DFT results

V$_{3}$Mn$_{4}$Ga in Im-3m; BEEF-vdW; crystallographic density D$_{x}$ 7.50 g/cm³; Fermi-level density of states 0.61 per eV per atom
V$_{2}$RuAg in P4/mmm; r²SCAN; crystallographic density D$_{x}$ 9.00 g/cm³; energy relative to the most stable decomposition products 127 meV per atom; cohesive energy 4.78 eV per atom; Fermi-level density of states 0.59 per eV per atom
V$_{3}$Cr$_{5}$Ag$_{2}$ in P4mm; r²SCAN; crystallographic density D$_{x}$ 7.38 g/cm³; energy relative to the most stable decomposition products 129 meV per atom; cohesive energy 3.59 eV per atom; Fermi-level density of states 0.71 per eV per atom
CoPd$_{2}$Te$_{2}$ in Ibam; anisotropic Eliashberg theory in PBEsol; critical temperature within the anisotropic Migdal–Eliashberg formalism 0.0 K
BaTa$_{5}$Ni$_{3}$ in R-3m; r²SCAN; V/N 17.9 A^3/atom
MoIrAl$_{3}$ in Cmcm; the learned potential PET-MAD, at its own relaxed structure and not DFT's; volume V after geometry optimisation with a machine-learned force field 14.50 A^3/atom; E$_{f}$ (MLIP energies, MLIP-relaxed geometries) -0.497 eV per atom; formation energy with respect to competing phases, with relaxations and energies from the same ML interatomic potential 155 meV per atom
Li2BaSiO4 in P63cm; r²SCAN; bulk modulus K 82 GPa
Co2ZnB in P-6m2, (10-10) surface; r²SCAN; surface energy 1.75 J m⁻²
Nb$_{3}$Ag$_{5}$ in P2$_{1}$/m; r²SCAN; V/N 17.6 A^3/atom
Li$_{2}$CdGe in F-43m; G0W0@HSE06 with spin-orbit coupling; E$_{inv}$ (G0W0, negative for inverted bands) 0.18 eV; G₀W₀ margin of the topological class 0.18 eV
Zn$_{2}$CrS$_{4}$ in Cm; r2SCAN+rVV10 (remark: the magnetic order is undecided); maximum atomic magnetic moment μ$_{max}$ 2.79 Bohr magnetons; magnetization 0.26 T; abs((N_↑ − N_↓)/(N_↑ + N_↓)) at E$_{F}$ 100 %; min(E$_{non}$-FM) − E$_{FM}$ 0.0 meV per magnetic atom
SnCoMgCaS4 in Pm; r²SCAN; maximum atomic magnetic moment μ$_{max}$ 2.30 Bohr magnetons; magnetization 0.00 T
Ti2TaO6 in C2/m; r2SCAN+U; calculated smallest direct gap 0.82 eV
Ti$_{5}$VNi$_{4}$ in P4/m, (110) face; r²SCAN; WF 3.69 eV
LiNbRu$_{2}$ in Fm-3m, (210) face; r²SCAN; WF 3.89 eV
Fe7V3O16 in P1; r2SCAN+U; crystallographic density D$_{x}$ 4.76 g/cm³; energy relative to the most stable decomposition products 61 meV per atom